Computed values

Formula & Case & Method & Remark & Result \\
\hline
gaseous hexacarbonylchromium (Cr(CO)6) & O atom (bonded to C; one of 6 alike), isolated molecule & r2SCAN on r2SCAN+rVV10 geometries & - & ground-state Bader charge of O -1.14 e; Bader charge on O in the core-hole state, including the charge of the hole -0.67 e \\
a free-standing (001) film of 6 cation layers cut from monoclinic (P21/c) ZrO2 & with 3 H2O taken up on each face per 27 Å² cell & HSE06 on r2SCAN+rVV10 geometries & not checked against measurements & excess energy over the bulk monoclinic (P21/c) polymorph and free H$_2$O molecules at 0 K -69.5 meV per cation \\
isolated Rh atom on substrate-free 1T-PtSe$_2$ single layer with a cross-layer Se vacancy pair on nearest-neighbour top and bottom sites & at the site where it adsorbs & r2SCAN+rVV10 & this method missed its lab check & absolute out-of-plane displacement from the sheet mid-plane 1.35 Å \\
bare Ru(0001) & band of the C-H stretch of CH3 bonded to N (the 3rd highest in wavenumber of 5 such; one mode per cell) at the reacting site after the step Hf(NMe2)4 → Hf(NMe2)3* + NMe2*, 1.0 nm² cell & r2SCAN+rVV10 & the product may have lower forms & mean internuclear distance r of the bonds taking part in the stretch 1.105 Å; Cartesian force constant of the bonded pair projected onto the bond axis 26.6 eV/Å² \\
gas-phase reaction [Ca(OtBu)2]2 → 2 Ca(OtBu)2 & - & a collision-limit estimate on ωB97M-V//PBE0-D3(BJ) & not checked against measurements & upper limit of log10 k∞ (k∞ in s⁻¹) at 200 °C -6.8; upper limit of log10 k∞ (k∞ in s⁻¹) at 300 °C -1.7; upper limit of log10 k∞ (k∞ in s⁻¹) at 400 °C 1.8 \\
(001) facet of SnF$_4$ & reaction Sn(py)* + 4 F* → Sn vacancy + SnF4(py)(g) (py = pyridine) at a top Sn atom (originally bonded to 6 F), surface area of 1.65 nm² per cell & rev-vdW-DF2//r2SCAN+rVV10 & not checked against measurements & desorption energy of the etching product 3.97 eV \\
gas-phase dissociative ionization e⁻ + HfCp2F2 → HfCp2F + F⁺ + 2 e⁻ & - & ωB97M-V//ωB97X-D3(BJ) & not checked against measurements & thermodynamic energy threshold E$_{thr}$ at 0 K 23.71 eV \\
a-Si$_3$N$_4$ with an areal density of 4.3 per nm² for NH$_2$ and 4.3 per nm² for NH & reaction Mo(CO)6 → MoC6O6(NH2)* (in which the surface's Si-N bond parts, with what it took from the surface in brackets) at a full inhibitor layer of butylamine (bound by BuNH2 → C4H11N*; 1.7 per nm²), in-plane cell area 1.16 nm², pressure of the gas 10 Pa & transition-state theory on rev-vdW-DF2//r2SCAN+rVV10 & not checked against measurements; its edge-sharing tetrahedra may be unusually reactive; one patch of a glass that a learned potential made; the product can fall back, so it assumes a further step that takes 1 s; the slab has a lower form; with estimated vibrations & log10 of the site-normalized net reaction rate in s⁻¹ at 150 °C, with competing channels neglected -10.8; log10 of the site-normalized net reaction rate in s⁻¹ at 250 °C, with competing channels neglected -9.4; log10 of the site-normalized net reaction rate in s⁻¹ at 350 °C, with competing channels neglected -9.6 \\
wurtzite GaN alloyed with Zn and Sn at 4.17% and 4.17% of the cation sites, respectively & zero stress, one Ga$_{44}$Zn$_2$Sn$_2$N$_{48}$ special quasirandom structure (SQS), single-domain & r2SCAN+rVV10 & not checked against measurements & C11 353 GPa; C12 135 GPa; C13 98 GPa; C33 389 GPa; C44 93 GPa \\
amorphous In-Ga-Zn-O (In:Ga:Zn = 1:3:6) & In atom (bonded to 5 O at 2.05 to 2.19 Å), quenched structure 1, no defects & r2SCAN with semicore states & such values missed their lab check, which had only other elements; a learned potential made the glass & ¹¹⁵In quadrupolar coupling constant C_Q -214 MHz \\
bare Cu(111) & reaction [C2H4S]H* + RuO4 → [C2H4S]ORuO2(OH)* at a full inhibitor layer of ethanethiol (bound by EtSH → C2H5S* + ½ H2; 6.1 per nm²), 1.48 nm² cell & r2SCAN+rVV10 & not checked against measurements; the adsorbed precursor is ionized, so this holds only at about one per cell & activation barrier from the adsorbed state 1.08 eV \\
gaseous Rh(NH2)(chd) & name: amido(1,3-cyclohexadiene)rhodium & ωB97M-V//ωB97X-D3(BJ) & - & contribution of rhodium 4d atomic orbitals to the molecular orbital holding the excess electron in the relaxed anion 50 %; contribution of carbon 2p atomic orbitals to the molecular orbital holding the excess electron in the relaxed anion 31 %; contribution of rhodium 5s atomic orbitals to the molecular orbital holding the excess electron in the relaxed anion 7 %; excess-electron MO fraction outside the free atoms' occupied AO shells (optimized anion) 5 %; rms radius of the anion orbital holding the extra electron after geometry relaxation 1.9 Å \\
amorphous HfO2 with 6.7 OH per nm² & reaction Hf(OtBu)4 → Hf(OtBu)3* + OtBu* (Hf(OtBu)4 = tetrakis(tert-butoxo)hafnium), 2.39 nm² cell, gas at 10 Pa & transition-state theory on HSE06-D3(BJ)//r2SCAN+rVV10 & r2SCAN+rVV10 missed its lab check on sticking probabilities; a higher saddle may lie on the way; an approximate top, which may be no true saddle; one patch of a glass that a learned potential made; with estimated vibrations & log10[k(250 °C)/s⁻¹] for the adsorbed precursor state reacting 3.2 \\
amorphous In-Ga-Zn-O (In:Ga:Zn = 1:2:1) & Ga atom (bonded to 5 O at 1.86 to 2.06 Å), quenched structure 1, no defects & DFT (r2SCAN) & such values missed their lab check; a learned potential made the glass & ⁷¹Ga QCC (C_Q) -11.2 MHz; quadrupole asymmetry parameter η 0.74 \\
isolated neutral Sr–Ru atom pair & CM-frame energies, classical scattering off the repulsive wall of the lowest electronic state found & scalar-relativistic PBE0 & not checked against measurements & transport cross-section σ$_{tr}$ at E = 100 eV 4.53 Å²; transport cross-section σ$_{tr}$ at E = 300 eV 3.00 Å²; transport cross-section σ$_{tr}$ at E = 1000 eV 1.70 Å²; transport cross-section σ$_{tr}$ at E = 3000 eV 0.887 Å² \\
InGaZnO$_4$ in the amorphous state & O atom (bonded to 3 In and 1 Zn at 2.06 to 2.41 Å), quenched structure 1, no defects & HSE06 on r2SCAN geometries & such values missed their lab check; a learned potential made the glass; the sign means little, as η is near 1 & nuclear quadrupole coupling constant C_Q of ¹⁷O -2.29 MHz \\